First-principles data

Calculations on gaseous MnOBr2 (name: dibromooxomanganese) with ωB97M-V without VV10//ωB97X-D3(BJ) yield a net dipole moment of 0.27 D. Calculations on gaseous PCl2(hmds) (hmds: bis(trimethylsilyl)amido) with PBE0-D3(BJ) yield a permanent electric dipole moment of 3.60 D, an energy of the highest occupied molecular orbital of -7.17 eV, a calculated HOMO–LUMO gap of 6.50 eV, an E_ZPVE of 614.5 kJ/mol, a standard molar entropy at 298 K of 595 J/(mol K) and a harmonic wavenumber of the most intense infrared absorption of 986 cm^-1. With ωB97M-V without VV10//ωB97X-D3(BJ), we obtain for gaseous CuCl(CNMe) (name: chloro(methyl isocyanide)copper) a net dipole moment of 10.69 D. Calculations on gaseous GaCp with PBE0-D3(BJ) yield a permanent electric dipole moment of 0.20 D, an energy of the highest occupied molecular orbital of -6.94 eV, a calculated HOMO–LUMO gap of 6.67 eV, an E_ZPVE of 218.8 kJ/mol, a standard molar entropy at 298 K of 303 J/(mol K) and a harmonic wavenumber of the most intense infrared absorption of 812 cm^-1. With rev-vdW-DF2, we obtain for gaseous Co(C5Me5)(cod) (from the crystal with space group P21/c, 4 formula units per primitive cell) a permanent electric dipole moment (μ) of 1.66 D and a mean Co–C bond distance of 2.048 angstrom. With PBE0-D3(BJ), we obtain for gaseous Co(acac)(C2H4)2 (acac: acetylacetonato) (remark: a ground state's spin is unsure) a permanent electric dipole moment of 0.42 D, an energy of the highest occupied molecular orbital of -5.61 eV, a calculated HOMO–LUMO gap of 4.69 eV, an E_ZPVE of 577.9 kJ/mol, a standard molar entropy at 298 K of 523 J/(mol K) and a harmonic wavenumber of the most intense infrared absorption of 1652 cm^-1. Calculations on an isolated neutral Li–Zn atom pair (lowest electronic state found, positive if the Zn end is positive) with scalar-relativistic r2SCAN yield a net electric dipole at a pair distance of 2.2 Å of -0.68 D, a net electric dipole at a pair distance of 2.4 Å of -0.89 D and a net electric dipole at a pair distance of 2.6 Å of -1.00 D. Calculations on an isolated neutral B–Cr atom pair (lowest electronic state found, positive if the Cr end is positive) with scalar-relativistic r2SCAN yield a net electric dipole at a pair distance of 0.1 Å of 1.89 D, a net electric dipole at a pair distance of 0.125 Å of 3.08 D, a net electric dipole at a pair distance of 0.15 Å of 3.03 D, a net electric dipole at a pair distance of 0.2 Å of 2.80 D, a net electric dipole at a pair distance of 0.25 Å of 2.55 D and a net electric dipole at a pair distance of 0.3 Å of 2.30 D.